{"compound": "α-cristobalite SiO2(101) with 4.9 single silanols per nm²", "system": "band of the Si-O stretch of OH bonded to Si (mixed with the motion of the slab's own bonds; the lower in wavenumber of 2 such; one mode per cell) at the reacting site before the step Al-O-H* + Hf(NMe2)4 → Al-O-Hf(NMe2)3* + HNMe2 (earlier: AlMe3 monomer binds at O-H and loses Me as CH4, then H2O replaces the grafted group's Me with OH, releasing CH4 (twice)), 1.6 nm² cell", "method": "DFT (PBEsol)", "remark": "not checked against measurements", "infrared intensity (per cell, field normal to the surface) [km/mol]": 11}
{"compound": "bare ruthenium (0001) substrate", "system": "band of the symmetric Ru-Si stretch of SiH bonded to three Ru (mixed with the wag of H bonded to Ru and Si; one mode per cell) at the reacting site before the step Cl* + SiH3* → SiH3Cl (earlier: SiH3Cl dissociates at its bond to Cl), 1.0 nm² cell", "method": "r²SCAN+rVV10", "remark": "not checked against measurements", "infrared intensity (per cell, field normal to the surface) [km/mol]": 1.8}
{"compound": "hydroxylated (001)-oriented monoclinic HfO2 surface with 7.6 × 10¹⁴ bridging OH/cm²", "system": "band of the antisymmetric Hf-O stretch of O bonded to three Hf (mixed with the bend of OH bonded to three Hf; antisymmetric Hf-O stretch of OH bonded to two Hf; the 2nd highest in wavenumber of 3 such; one mode per cell) at the reacting site after the step O-H* + HfCl4 → O-HfCl3* + HCl, 1.1 nm² cell", "method": "rev-vdW-DF2", "remark": "not checked against measurements; the product may have lower forms; less sure, as it couples to atoms that were held", "infrared intensity (per cell, field normal to the surface) [km/mol]": 2.4}
{"compound": "silicon (100)-(2×1) surface with one OH group and one hydrogen atom per dimer and the groups lined up on one side of the row", "system": "band of the Si-H stretch of SiH bonded to three Si (one mode per cell) at the reacting site after the step O-H* + O-HfCl3* → (O)2HfCl2* + HCl (earlier: HfCl4 binds at O-H and loses Cl as HCl), 1.2 nm² cell", "method": "r²SCAN+rVV10", "remark": "not checked against measurements; the product may have lower forms", "infrared intensity (per cell, field normal to the surface) [km/mol]": 12}
{"compound": "β-Si3N4(0001) surface terminated with 6.0 NH2 and 6.0 NH per nm²", "system": "band of the scissor of NH2 bonded to Si (3 modes per cell) at the reacting site after the step N-H* + Hf(NEtMe)4 → N-Hf(NEtMe)3* + HNEtMe, 1.5 nm² cell", "method": "DFT (PBEsol)", "remark": "not checked against measurements; the product may have lower forms; rough, from few k-points", "infrared intensity (per cell, summed over both in-plane directions) [km/mol]": 45}
{"compound": "hydroxylated alpha-Al2O3 (1-102) carrying 4.1 × 10¹⁴ terminal and 4.1 × 10¹⁴ bridging OH per cm²", "system": "band of the bend of OH bonded to three Al (the higher in wavenumber of 2 such; 4 modes per cell) at the reacting site before the step O-H* + HfCl4 → O-HfCl3* + HCl, 1.2 nm² cell", "method": "rev-vdW-DF2", "remark": "not checked against measurements", "infrared intensity (per cell, field normal to the surface) [km/mol]": 4.7}
{"compound": "amorphous InGaZnO4 with 6.9 OH/nm²", "system": "band of the O-H stretch of hydrogen-bonded OH bonded to Ga and In (one mode per cell) at the reacting site after the step O-AlCl2* + H2O → O-AlCl(OH)* + HCl (earlier: AlCl3 monomer binds at O-H and loses Cl as HCl), 1.2 nm² cell", "method": "r²SCAN+rVV10", "remark": "not checked against measurements; one small patch, and a learned potential made the glass; noisy force constants; the product may have lower forms", "infrared intensity (per cell, field normal to the surface) [km/mol]": 14}
{"compound": "bare copper (100) substrate", "system": "band of the antisymmetric Cu-N stretch of N bonded to two C and two Cu (mixed with the skeletal bend at N bonded to two C and two Cu; one mode per cell) at the reacting site after the step SiMe3(NMe2) → SiMe3* + NMe2*, 1.0 nm² cell", "method": "r²SCAN+rVV10", "remark": "not checked against measurements; the product may have lower forms", "infrared intensity (per cell, field normal to the surface) [km/mol]": 0.0}
{"compound": "bare molybdenum (110) substrate", "system": "band of the antisymmetric Mo-C stretch of C bonded to Co, three Mo and O (mixed with the Co-C stretch of C bonded to Co, three Mo and O; the lower in wavenumber of 2 such; one mode per cell) at the reacting site after the step CoCp(CO)2 → Co(C5H5)(CO)* + CO*, 1.1 nm² cell", "method": "DFT (PBEsol)", "remark": "not checked against measurements; the product may have lower forms", "infrared intensity (per cell, field normal to the surface) [km/mol]": 0.0}